| Compound | Symmetry | Method | Formation enthalpy [eV per atom] |
|---|---|---|---|
| orthorhombic HfSe₂ (hafnium selenide) | Pbca, no. 61 | MACE-MPA-0 (machine-learned potential) | -1.14 |
| orthorhombic intermetallic MgTi | Cmme, no. 67 | PET-OMAD-S (machine-learned potential) | 0.04 |
| trigonal Ti₅TaN₆ (titanium tantalum nitride) | P3̄m1, no. 164 | SevenNet-l3i5 (machine-learned potential) | -1.65 |
| orthorhombic Li₂ZnCl₂Br₂ | Cmmm, no. 65 | HSE | -1.53 |